Computed values

According to GGA-PBEsol, Pb2TaRuO6 (space group R-3) has a density of electronic states g(E) within roughly 0.2 eV on either side of the Fermi level of 0.353 states/eV per atom, a spin polarization near the Fermi level of -75.26 %, a GH of 48.47 GPa, a Hill-averaged Young's modulus of 134.4 GPa, a second-order elastic constant C11 of 257.3 GPa and a second-order elastic constant C12 of 188.0 GPa.
At the r²SCAN level, the (101̄0) surface plane of MgAl₂B₆ (space group P6/mmm, No. 191) (4.5 Å thick layer) shows a density of electronic states g(E) within roughly 0.2 eV on either side of the Fermi level of 0.338 states/eV per atom.
According to HSE06, the (110) surface plane of V₃Mo₂Ru (space group P4/mmm, No. 123) (6.4 Å thick layer) has a density of electronic states g(E) within roughly 0.2 eV on either side of the Fermi level of 0.681 states/eV per atom.
According to HISS, the (100) surface plane of LaRhNiP₂ (space group P4/nmm, No. 129) (10.2 Å thick layer) has a density of electronic states g(E) within roughly 0.2 eV on either side of the Fermi level of 0.249 states/eV per atom.
According to MS-B86bl, the (101̄0) surface plane of Hf₃RhAu₂Al₃ (space group P6̄2m, No. 189) (11.5 Å thick layer) has a density of electronic states g(E) within roughly 0.2 eV on either side of the Fermi level of 0.492 states/eV per atom.
According to HSE06, the (001) surface of Ca2AgIn (space group Pmma) (10.5 Å film) (remark: doubtful) has a density of electronic states g(E) within roughly 0.2 eV on either side of the Fermi level of 0.520 states/eV per atom.
According to r2SCAN+SOC, the (100) surface plane of LaAuZn₂Si (space group Imm2, No. 44) (12.7 Å thick layer) has a density of electronic states g(E) within roughly 0.2 eV on either side of the Fermi level of 0.446 states/eV per atom.
At the vdW-DF3-opt1 level, the (112̄0) surface plane of SrAu₃ (space group R3̄m, No. 166) (4.7 Å thick layer) shows a density of electronic states g(E) within roughly 0.2 eV on either side of the Fermi level of 0.291 states/eV per atom.